According to hybrid DFT (HSE06), the Mg_Zr–H_i complex in baddeleyite (ZrO2) (charge 0, spin 1/2, about C1 symmetry, nucleus: O with 1 Mg at 2.12 Å and 3 Zr at 2.15 to 2.26 Å, 2.61 Å from the atom with the most spin) (remark: this charge is never the stable one) has an isotropic ¹⁷O hyperfine constant A_iso of -4.98 MHz, a ¹⁷O anisotropic hfi parameter (A∥ − a)/2 of -5.20 MHz, a Voronoi spin population of the atom of 0.028 electrons, a local s-channel spin population (PAW-sphere projection) of 0.001 electrons and a spin-up minus spin-down p occupation in the atom's PAW sphere of 0.026 electrons.

According to hybrid DFT (HSE06), the H_i–H_i complex in θ-Al2O3 (charge +1, spin 1/2, about C1 symmetry, nucleus: O with 4 Al at 1.82 to 2.00 Å, 2.25 Å from the atom with the most spin) (remark: this charge is never the stable one) has an isotropic ¹⁷O hyperfine constant A_iso of -22.8 MHz, a ¹⁷O anisotropic hfi parameter (A∥ − a)/2 of -5.18 MHz, an e²qQ/h for ¹⁷O of -0.88 MHz, an EFG asymmetry (Vxx − Vyy)/Vzz of 0.30, a Voronoi spin population of the atom of 0.029 electrons and a local s-channel spin population (PAW-sphere projection) of 0.003 electrons.

At the PBEsol on HSE06 geometries level, the W_Hf–O_i complex in monoclinic HfO2 (charge -1, spin 1/2, about C1 symmetry, nucleus: O with 1 W at 1.99 Å and 2 Hf at 2.07 to 2.14 Å, 1.99 Å from the atom with the most spin) shows an isotropic ¹⁷O hyperfine constant A_iso of 2.07 MHz, a ¹⁷O anisotropic hfi parameter (A∥ − a)/2 of -6.81 MHz, an e²qQ/h for ¹⁷O of -3.01 MHz and a Voronoi spin population of the atom of 0.052 electrons.

At the hybrid DFT (HSE06) level, Sr on Hf's site next to W on Hf's site in HfZrO4 (Pc) (polar orthorhombic phase, Hf and Zr in alternate (001) planes, charge -2, spin 1, about C1 symmetry, nucleus: O with 1 Zr at 1.97 Å, 1 W at 2.00 Å and 1 Sr at 2.26 Å, 2.0 Å from the atom with the most spin) shows an isotropic ¹⁷O hyperfine constant A_iso of -0.37 MHz, a ¹⁷O anisotropic hfi parameter (A∥ − a)/2 of -2.87 MHz, an e²qQ/h for ¹⁷O of -2.80 MHz, an EFG asymmetry (Vxx − Vyy)/Vzz of 0.56, a Voronoi spin population of the atom of 0.084 electrons and a spin-up minus spin-down p occupation in the atom's PAW sphere of 0.030 electrons.

According to r2SCAN on HSE06 geometries, the S_O–Zn_Ga complex in β-Ga2O3 (C2/m, No. 12) (charge 0, spin 1/2, on the Ga site with 4 O at a mean 1.84 Å and the O site with 3 Ga at a mean 1.91 Å, about Cs symmetry, nucleus: O with 2 Ga at 1.81 to 1.87 Å and 1 Zn at 1.87 Å, 3.02 Å from the atom with the most spin, mean of 2 alike) (remark: this charge is never the stable one; in a test radical the isotropic part was over 25% off the all-electron value) has an isotropic ¹⁷O hyperfine constant A_iso of -10.7 MHz and a ¹⁷O anisotropic hfi parameter (A∥ − a)/2 of -8.28 MHz.

According to r2SCAN on HSE06 geometries, the La_Hf–P_Si complex in zircon-type HfSiO4 (charge +1, spin 1/2, about C2v symmetry, nucleus: O with 1 Si at 1.62 Å, 1 Hf at 2.20 Å and 1 La at 2.29 Å, 2.64 Å from the atom with the most spin, mean of 2 alike) (remark: not a gapped ground state in this method; in a test radical the isotropic part was over 25% off the all-electron value) has an isotropic ¹⁷O hyperfine constant A_iso of -17.3 MHz and a ¹⁷O anisotropic hfi parameter (A∥ − a)/2 of -18.5 MHz.

At the hybrid DFT (HSE06) level, a Co_Ge center in rutile GeO2 (P4_2/mnm, No. 136) (charge -2, spin 3/2, about D2h symmetry, nucleus: O with 2 Ge at 1.81 Å and 1 Co at 2.01 Å, 2.01 Å from the atom with the most spin, mean of 4 alike) shows an isotropic ¹⁷O hyperfine constant A_iso of -17.8 MHz, a ¹⁷O anisotropic hfi parameter (A∥ − a)/2 of -2.70 MHz, an e²qQ/h for ¹⁷O of -7.27 MHz, an EFG asymmetry (Vxx − Vyy)/Vzz of 0.80, a Voronoi spin population of the atom of 0.040 electrons and a local s-channel spin population (PAW-sphere projection) of 0.006 electrons.

According to hybrid DFT (HSE06), the C_Si–K_i complex in alpha-quartz SiO2 (P3_221, No. 154) (charge 0, spin 1/2, about C1 symmetry, nucleus: O with 1 C at 1.31 Å and 1 Si at 1.62 Å, 1.31 Å from the atom with the most spin) has an isotropic ¹⁷O hyperfine constant A_iso of -73.9 MHz, a ¹⁷O anisotropic hfi parameter (A∥ − a)/2 of -15.5 MHz, an e²qQ/h for ¹⁷O of -10.0 MHz, an EFG asymmetry (Vxx − Vyy)/Vzz of 0.16, a Voronoi spin population of the atom of 0.090 electrons and a local s-channel spin population (PAW-sphere projection) of 0.008 electrons.

According to hybrid DFT (HSE06), a Fe_Mg center in B1 MgO (charge +2, spin 2, about D4h symmetry, nucleus: O with 1 Fe at 2.09 Å and 5 Mg at 2.11 to 2.16 Å, 2.09 Å from the atom with the most spin, mean of 2 alike) has an isotropic ¹⁷O hyperfine constant A_iso of -14.1 MHz, a ¹⁷O anisotropic hfi parameter (A∥ − a)/2 of -4.61 MHz, an e²qQ/h for ¹⁷O of -2.04 MHz, an EFG asymmetry (Vxx − Vyy)/Vzz of 0.00, a Voronoi spin population of the atom of 0.137 electrons and a local s-channel spin population (PAW-sphere projection) of 0.007 electrons.

At the PBEsol on HSE06 geometries level, Y on La's site next to Y on La's site in hexagonal La2O3 (P-3m1) (charge +1, spin 1/2, about Cs symmetry, nucleus: O with 1 O at 2.36 Å, 2 Y at 2.56 Å and 4 La at 2.64 to 3.08 Å, with the most spin) shows an isotropic ¹⁷O hyperfine constant A_iso of -35.9 MHz, a ¹⁷O anisotropic hfi parameter (A∥ − a)/2 of -73.1 MHz, an e²qQ/h for ¹⁷O of -8.21 MHz and a Voronoi spin population of the atom of 0.509 electrons.

At the PBEsol on HSE06 geometries level, the N_O–V_O complex in ZrSiO4 (I4_1/amd, No. 141) (charge 0, spin 1/2, about Cs symmetry, nucleus: O with 1 Si at 1.63 Å and 2 Zr at 2.13 to 2.26 Å, 1.63 Å from the atom with the most spin, mean of 2 alike) (remark: this charge is never the stable one) shows an isotropic ¹⁷O hyperfine constant A_iso of -20.5 MHz, a ¹⁷O anisotropic hfi parameter (A∥ − a)/2 of -6.25 MHz, an e²qQ/h for ¹⁷O of -2.64 MHz and a Voronoi spin population of the atom of 0.041 electrons.